First-principles data

Lithium at an interstitial site (Liᵢ) in rhombohedral TiAlBiCaO₆ (space group R3, #146) was studied in r2SCAN, against HSE06's band edges, where its donor level below the CBM equals 0.66 eV and its ionization energy of the deepest defect level, measured from the nearer band edge equals 0.66 eV.